DFT results

Task: estimate the RPBE on rescaled r²SCAN geometries result for an unsupported (001) film with a thickness of 1.07 nm, made of TiSi₂ (Fddd) (a < b < c setting, 5 atomic planes, ordered F adatoms on the top face, coverage 5.1 nm⁻²) (remark: not checked against measurements).
Answer: surface binding energy per adsorbed F atom with respect to ½ F₂ (negative if favourable, not ZPE-corrected) -4.25 eV

Task: estimate the LDA result for (Ga, H) co-doped anatase TiO₂ (1 Ga_Ti + 1 H_i in 16 f.u.) (lowest-energy configuration found, relaxed to zero stress, space group P1, parent anatase axes with a ≤ b, single domain at 0 K and constant strain) (remark: the same calculation in r2SCAN+rVV10 missed its lab check).
Answer: b-axis relative permittivity between −1 and +1 MV/cm 48.6, ΔPb at 1 MV/cm (stiffer polarity) 4.20 μC cm⁻², charged energy density for a b-axis field of 1 MV/cm with the dielectrically stiffer polarity 2.09 J/cm³, P(1 MV/cm) − P(0) along the softer sense of b 4.23 μC cm⁻² and stored energy density ∫E dP from 0 to 1 MV/cm along b, on the softer side of the P–E curve 2.11 J/cm³

Task: estimate the r2SCAN result for an O atom (bonded to 3 In and 1 Ga; 2.70 Å from the defect) at an O vacancy (charge +2; the missing O was bonded to 3 In and 1 Zn; nearest metals In at 2.1 Å, Zn at 2.1 Å, In at 2.3 Å, In at 2.7 Å and In at 3.3 Å) in amorphous phase of In-Ga-Zn-O with 2:1:2 cation stoichiometry (remark: not checked against measurements; a learned potential made the glass; without the cell's charged background, about 0.2 eV higher per unit of positive charge; with the core hole its sign may differ).
Answer: initial-state ΔBE(O 1s) vs. the O mean in the defect-free film 0.45 eV and initial-state chemical shift of the O 1s XPS binding energy from the same atom's defect-free value 0.47 eV

Q: What does harmonic transition-state theory on r²SCAN+rVV10//rev-vdW-DF2 give for SiH₃OC(CH₃)(CHC(CH₃)(O))* → acac* + SiH₃* on Mo(110) (acac: acetylacetonate) (remark: the same calculation in rev-vdW-DF2 missed its lab check on barriers; a lower, chelated state may have been missed; it probably has a faster way to split)?
A: The decadic logarithm of the forward rate coefficient in s⁻¹ at 200 °C is 10.7, the decadic logarithm of the forward rate coefficient in s⁻¹ at 300 °C is 11.1 and the decadic logarithm of the forward rate coefficient in s⁻¹ at 400 °C is 11.4.

Task: estimate the B3LYP-D4/C-PCM result for the second transition state in the aqueous cleavage of the Si-H bond of Si-H on the dimer of a nine-atom cage cut from Si(100) and capped with H (a cluster model of silicon) by F⁻ (3 further explicit waters, etchant at 1 mol/L, associative path; at this point: Si-F forms, Si-O breaks and 3 H transfers).
Answer: Si–H(leaving group) distance 1.532 Å, imaginary frequency magnitude 409 1/cm, Si-F distance (forming bond) 1.998 Å and angle between the forming bond and the leaving-group bond 85 degrees

Q: What does PBEsol give for a cluster of 2 Co atoms on the 2×1-reconstructed Si(100) surface with one H adsorbed on each dimer atom (minimum-energy geometry found, adsorbate–surface reaction allowed) (remark: the same calculation in r2SCAN+rVV10 missed its lab check; an atom lies within the surface; it reacts with the surface, and a lower structure may well be missing)?
A: The binding energy per atom relative to isolated adatoms (positive = bound) is -0.11 eV, the E/atom above the bulk metal is 1.00 eV and the cohesive energy per atom of the adsorbed cluster, including its bonding to the surface, vs. free atoms (positive = bound) is 4.82 eV.

Task: estimate the r²SCAN ΔSCF on r²SCAN+rVV10 geometries result for a surface O atom (bonded to H and Ga; level with the surface's top heavy atom; one of 6 alike) of GaAs(110), with one OH on each top Ga and one H on each top As (remark: its lab check passed, but had no case like this; the surface is metastable, as it has a lower form).
Answer: O 1s XPS binding energy on the vacuum scale with single-line experimental calibration 535.69 eV

Task: estimate the transition-state theory on rev-vdW-DF2 on r²SCAN+rVV10 geometries result for one HCl molecule in amorphous SiO2 of low density (remark: not checked against measurements; the glass is a bond-switching model; uncertain by an order of magnitude or more; a real film may be far more permeable; in some cells the top is approximate, as no saddle converged).
Answer: common logarithm of the infinite-dilution permeability in mol m⁻¹ s⁻¹ Pa⁻¹ at T = 200 °C (median of 5 supercells) -15.8, common logarithm of the infinite-dilution permeability in mol m⁻¹ s⁻¹ Pa⁻¹ at T = 400 °C (median of 5 supercells) -15.6 and common logarithm of the infinite-dilution permeability in mol m⁻¹ s⁻¹ Pa⁻¹ at T = 900 °C (median of 5 supercells) -15.2

Task: estimate the r²SCAN ΔSCF result for a Zn atom (neighbours O at 1.85, 1.90 and 1.93 Å; nearest metal Ga at 3.18 Å; 2.32 Å from the defect) at an O vacancy (charge +2; the missing O was bonded to 1 In and 2 Zn; nearest metals In at 2.1 Å, Zn at 2.3 Å, Zn at 3.0 Å, Ga at 3.3 Å and Zn at 3.4 Å) in amorphous phase of In-Ga-Zn-O with 1:3:6 cation stoichiometry (remark: not checked against measurements; a learned potential made the glass; without the cell's charged background, about 0.2 eV higher per unit of positive charge).
Answer: Zn 2p core-level binding energy shift relative to the Zn average in the defect-free film 0.72 eV

Q: What does RPBE//r²SCAN+rVV10 give for Si₀.₅Ge₀.₅(100)-(2×1), with one H on each dimer atom, after adsorbing 3.3 HF per nm² (1.23 nm^2 surface supercell) (remark: a rebuilt layer, which a real surface needn't reach; one random arrangement of the alloy; r2SCAN+rVV10 missed its lab check on level shifts)?
A: The vacuum level offset between the modified and unmodified surfaces (modified minus unmodified), referenced to the bulk-like region of the slab is 0.37 eV.

Q: What does r²SCAN+rVV10 give for polar orthorhombic (Pca21) HfO₂ with Gd on 6.25% of the cation sites and compensating vacancies on 1.56% of the O sites ((111) epitaxial film, +1% biaxial strain, alloy modeled by one Hf₃₀Gd₂O₆₃ SQS)?
A: The density ρ is 10.205 g/cm3 and the effective polar-mode frequency is 291 1/cm.

Task: estimate the ωB97M-V//ωB97X-D3(BJ) result for the gas-phase dissociative ionization e⁻ + CH2FI → CH2I + F⁺ + 2 e⁻.
Answer: thermodynamic threshold (T = 0 K) 22.06 eV

Q: What does scalar-relativistic Hartree-Fock give for a pair of neutral Ge and Ir atoms in vacuum (lowest state found, referenced to the free atoms) (remark: not checked against measurements)?
A: The interaction potential at an internuclear distance of 0.8 Å is 497.5 eV and the interaction potential at an internuclear distance of 0.9 Å is 305.0 eV.

Q: What does r²SCAN-D4//PBE0-D3(BJ) give for the gas-phase reaction Al(iPr-amd)(C2H5)2 → Al(iPr-amd) + CH3CH2CH2CH3 (iPr-amd: N,N'-diisopropylacetamidinate) (remark: not checked against measurements)?
A: The heat of reaction, ΔH, at 298 K is 171.9 kJ/mol.

Q: What does r²SCAN+rVV10 give for the reaction HfCp(OMe)3 → C8H13HfO3* + H* (by C-H scission; HfCp(OMe)3 = (cyclopentadienyl)trimethoxohafnium) on clean (0001) surface of ruthenium (simulation cell cross-section 1.01 nm²) (remark: this method missed its lab check on barriers; crowded by its periodic images)?
A: The activation barrier from the adsorbed state is 0.53 eV and the TS energy relative to separated reactants is -2.48 eV.

Task: estimate the r2SCAN result for polar orthorhombic HfO₂ with Ce substituting for 6.25% of the cations (film orientation (001), biaxial strain -2%, one Hf₃₀Ce₂O₆₄ SQS, switching path: uniform, via Pbcm, oxygen through the cation planes) (remark: not checked against measurements).
Answer: energy barrier for polarization reversal 151.8 meV per formula unit, E_reversed − E_initial (dopants fixed in place) -0.1 meV per formula unit and c-axis spontaneous polarization, half the polarization change on switching 69.4 μC cm⁻²

Task: estimate the scalar-relativistic PBE0 result for an isolated neutral Tc–Tc atom pair (lowest-energy state found, separate α and β spatial orbitals) (remark: unlike r2SCAN's).
Answer: 2M_S at R = 0.45 Å 2 and 2M_S at R = 1.1 Å 2

Q: What does r2SCAN give for an unsupported (010) film with a thickness of 1.17 nm, made of NiSi (Pnma) (7-atomic-layer slab, ordered O adsorption on the top side at 3.5 × 10¹⁴ atoms/cm², conduction along [100] at 300 K, site-projected within atomic spheres)?
A: The fraction of the ballistic conductance carried by the adsorbed O atoms is 1.1 %, the fraction of the ballistic conductance carried by layer 1 from the top (Ni/Si) is 14.1 %, the fraction of the ballistic conductance carried by layer 2 from the top (Ni/Si) is 13.0 %, the fraction of the ballistic conductance carried by layer 3 from the top (Ni/Si) is 13.1 %, the fraction of the ballistic conductance carried by layer 4 from the top (Ni/Si) is 13.0 % and the fraction of the ballistic conductance carried by layer 5 from the top (Ni/Si) is 12.9 %.

Q: What does B2GP-PLYP-D3(BJ)//ωB97X-D3(BJ) give for the gas-phase dissociation InMe2(NiPr2) → InMe(NiPr2) + CH3 (remark: not checked against measurements)?
A: The bond dissociation energy D_0 is 2.65 eV.

Q: What does r²SCAN-D4/SMD//B3LYP-D4 give for the aqueous cleavage of the Si-N bond of Si(NH2)F2-N(SiH3)2 (a cluster model of silicon nitride) by HF2⁻ (3 further explicit waters, etchant at 1 mol/L, associative path) (remark: this method missed its lab check; probably overstates the barrier, as another protonated group would leave first; ωB97M-V's Si-N barriers are far below those from measured etch rates)?
A: The largest free energy barrier at 25 °C measured from the reactants or any preceding on- or off-pathway minimum is 68.4 kJ/mol and the base-10 logarithm of the per-bond Eyring rate in s⁻¹ at 25 °C and an etchant concentration of 1 mol L⁻¹ is 0.8.

Task: estimate the RPBE result for a single Ru adatom on Ni-substituted Co(0001) (Ni in 1/4 of the top layer) (remark: the added element's arrangement is assumed).
Answer: shortest adatom–Co bond length at the global-minimum site 2.36 Å, adatom z coordinate at its ground-state site, with the clean surface's topmost atom at z = 0 1.78 Å, atoms-in-molecules (AIM) charge at the lowest-energy site -0.11 e and abs(μ_spin) on the adatom (Hirshfeld, lowest site) 2.05 Bohr magnetons

Q: What does r²SCAN+rVV10 give for the reaction Y(acac)* + F* + Hacac(g) → Y(acac)2* + HF(g) at a top Y atom (originally bonded to 8 F) on (010) YF₃ (1.66 nm^2 surface supercell) (remark: not checked against measurements; a state may be metastable)?
A: The reaction energy for uptake of the ligand is 0.08 eV.

Task: estimate the LDA result for wurtzite-type Al₀.₇₅Sc₀.₂₅N with yttrium substituted on 8.33% of the cation sites ((0001) epitaxial film, +3% biaxial strain, alloy modeled by one Al₃₂Sc₁₂Y₄N₄₈ SQS) (remark: not checked against measurements).
Answer: κ⊥ (static, perpendicular to c, fixed strain) 10.55 and κ33 (static, fixed strain) 17.27

Task: estimate the TASK on r²SCAN+rVV10 geometries result for a metal-ferroelectric-metal stack of (001)-oriented P4mm BaTiO₃ and Pt(001) electrodes at zero bias (17 cation planes thick, ending in TiO2, fcc Pt strained to fit the film, abrupt single-domain model) (remark: not checked against measurements; carriers spilled into the film in r2SCAN+rVV10, so barriers and fields reflect a pinned band edge, not the interface).
Answer: E⊥ in the film (normal to the film plane, negative if opposing P) -2.3 MV/cm

Task: estimate the rev-vdW-DF2//r²SCAN+rVV10 result for the reaction HfI4 → HfI3* + I* at a full inhibitor layer of trimethoxy(propyl)silane (bound by Si(nPr)(OMe)3 → SiC5H13O2* + CH2O* + ½ H2; 2.0 per nm²) on clean (110) surface of tungsten (simulation cell cross-section 1.48 nm²) (remark: not checked against measurements; from a constrained structure, not a true saddle; the inhibitors move aside, over an unknown barrier).
Answer: TS energy relative to separated reactants -0.27 eV, activation barrier from the adsorbed state 0.38 eV and change in transition-state energy due to the inhibitor (inhibited − uninhibited, most favorable site on each) 4.43 eV

Q: What does B2GP-PLYP-D3(BJ)//ωB97X-D3(BJ) give for the gas-phase DEA reaction WH₂F + e⁻ → WHF + H⁻ (remark: not checked against measurements)?
A: The thermodynamic threshold (T = 0 K) is 2.49 eV.

Task: estimate the RPBE result for diffusion of the interstitial N in bulk θ-CuAl2 (remark: not checked against measurements).
Answer: migration energy barrier 1.49 eV

Q: What does r²SCAN+rVV10 give for 3-hexyne adsorbed on bare α-MoO3(010) (associative (non-dissociative) adsorption at 0.77 nm⁻²) (remark: electrons probably enter the slab's conduction band, so it's sensitive to the cell and method; a bond of the surface opens)?
A: The adsorbate net charge from Bader analysis is 1.67 e and the vacuum level shift ΔE_vac due to adsorption is -1.18 eV.

Q: What does scalar-relativistic Hartree-Fock give for a pair of neutral S and Ta atoms in vacuum (lowest state found, referenced to the free atoms) (remark: not checked against measurements; lacks spin-orbit coupling, which matters here)?
A: The interaction potential at an internuclear distance of 1.5 Å is 12.72 eV, the interaction potential at an internuclear distance of 1.6 Å is 6.552 eV, the interaction potential at an internuclear distance of 1.8 Å is -0.213 eV and the interaction potential at an internuclear distance of 2 Å is -2.760 eV.

Q: What does CCSD(T)//ωB97X-D3(BJ) give for gaseous TeO2F2 (name: difluorodioxotellurium) (remark: not checked against measurements)?
A: The vertical ionization energy is 12.81 eV, the adiabatic IP is 12.21 eV, the vertical first electron affinity is 1.85 eV and the anion vertical detachment energy is 4.75 eV.

Q: What does one-shot HSE06 on r²SCAN+rVV10 orbitals and geometries give for an unsupported 8-cation-layer (110) slab cleaved from ferroelectric o-Hf₀.₅Zr₀.₅O₂ (Pca21) (polarization along c, alternating Hf and Zr planes, 3 O replaced by NH per 37 Å² cell on each surface) (remark: not checked against measurements; sensitive to the arrangement of H)?
A: The IE shift vs. bare film (from bulk Ev, avg. of both faces) is 0.01 eV.

Task: estimate the HSE06 ΔSCF on r²SCAN+rVV10 geometries result for a surface Ga atom (bonded to 3 N, and to O of the adsorbate; 0.1 Å above the adsorbate-free surface's top heavy atom) beside reacted EtOH (split into C2H5O (on Ga) and H (on N)) on bare, unpassivated (101̄0) GaN (coverage 1.01 × 10¹⁴ cm⁻²) (remark: its lab check passed, but had no case like this; other products may be lower).
Answer: Ga 2p3/2 core-level shift with respect to the substrate line 0.21 eV